Simulation summary

According to rVV10, C10H6B2F4N4 [C2/m] (at 2 GPa) has an effective mass of electrons of 3.50 m_e.
According to HSE06, Na2AlGaS4 [C2] has a calculated minimum direct band gap of 3.953 eV.
At the PBEsol level, CuSn2Sb3 [Cc] shows an average volume per atom of 31 Å³ per atom.
At the HSE06 level, Pb3MgS4 [P4/mmm] shows a calculated minimum direct band gap of 0.826 eV.
At the LAK level, CdPb4S5 [I4/mmm] (uniaxially strained by +1% along [100]) shows a calculated minimum direct band gap of 1.469 eV.
At the WC level, FeCo5Ge2 [I4/mmm] shows a magnetic moment per atom of 1.1 μB/atom.
At the evGW0@r2SCAN level, Na4CdAs2 [R-3m] shows a calculated minimum direct band gap of 1.565 eV.
According to r²SCAN, YZrPt2 [P4/mmm] has a theoretical density of 11.75 g/cm^3, an avg. NN distance r_NN of 2.902 angstrom, an a of 3.376 angstrom, a lattice constant c of 7.068 angstrom and an average of the 8 shortest interatomic distances from the Zr site of 2.828 angstrom.